First-principles data

crystal, symmetry, system, theory, remark, "binding energy to the dislocation (positive if they attract, Fermi level 0.09 eV above the valence band) [eV]", "binding energy to the dislocation (positive if they attract, Fermi level 0.97 eV above the valence band) [eV]"
Si, Fd-3m, "Zn interstitial at the 90° Shockley partial dislocation, Burgers vector 1/6⟨112⟩, line along ⟨110⟩, glide plane (111), core structure: glide set, with the double-period reconstruction, one defect per 15.4 Å of line", HSE06 on r2SCAN geometries, the same calculation in r2SCAN missed its lab check, 0.63, 1.29